Simulation summary

formula & space group & system & functional & remark & result \\
\hline
Ga2AlAsTe3 & Cm & (010) surface, ending in Ga2AlAsTe3 over Ga2AlAsTe3, from the bulk band edges & HSE06 hybrid DFT & - & ionization potential 4.88 eV \\
4H-SiC & - & Ga–O complex (Ga_Si–O_i) & HSE06 hybrid DFT & - & net spin moment (charge +1) 0 μB; net spin moment (charge 0) 1 μB; net spin moment (charge -1) 0 μB; net spin moment (charge -3) 0 μB \\
C1 F2 Sc2 & #164 & Fe dopant on a Sc site & r2SCAN+rVV10 with HSE06 band edges & further charges may be stable & unpaired electrons (charge 0) 5; unpaired electrons (charge -1) 4 \\
baddeleyite-type HfO2 & - & C dopant on an O site & r2SCAN meta-GGA & the host may rearrange around C_O(+6); C_O(+6) may not be converged & metastable transition level above valence band (+6/+5) 1.94 eV \\
rutile SnO2 & P42/mnm & Ga on Sn's site next to N on O's site & HSE06 hybrid DFT & Ga_Sn–N_O(+3) has rearranged away from the named sites; N_O(+4) may not be converged; the host may rearrange around N_O(+4) & binding energy (positive if they attract) (Ga_Sn(-1) + N_O(+4) → Ga_Sn–N_O(+3)) 3.89 eV \\
In1 Li1 Mo3 O8 & #156 & vanadium dopant on a Li site & r2SCAN with HSE06 band edges & further charges may be stable & unpaired electrons (charge +3) 1; unpaired electrons (charge +2) 2; unpaired electrons (charge +1) 3 \\
C18H28Cl4N4O10S2Zn & #2 & (100) surface plane, terminated by H over H (out of CH2), half a layer of H, C, CH (out of CH2) and H, from the bulk band edges & HSE06 hybrid DFT & - & electron affinity 1.81 eV \\
Co1 Cu2 O2 S2 Sr2 & #139 & (103) surface plane, terminated by half a layer of OS2 over Cu, from the bulk band edges & HSE06 hybrid DFT & - & electron affinity 2.29 eV \\